DFT results

| crystal | symmetry | system | functional | result |
|---|---|---|---|---|
| Ba1 Ni1 O3 | P6_3mc | Ta_Ba, 1 in every 6 substituted | HSE06 hybrid DFT | calculated largest eigenvalue gap in the neighborhood of the Fermi level 3.152 eV; calculated occupied-unoccupied gap 3.152 eV; total spin moment ms of the cell 3 μ_B; largest local spin magnetic moment μ_spin 0.922 μ_B |
| Mg1 N4 Si2 Zn1 | I-4 | - | evGW0@PBEsol | calculated band gap 4.7 eV |
| N5 Nb3 Ti2(010) surface | C2/m | 4.3 Å slab | r2SCAN meta-GGA | surface formation energy 1.3 J/m2 |
| Sb1 Se2 Tl1 | P1 | neutral Sb_Tl (site 1 of 2), 32-site supercell, all Δμ = 0 relative to the elemental phases | DFT (PBEsol) | defect formation enthalpy ΔHf 1.3 eV |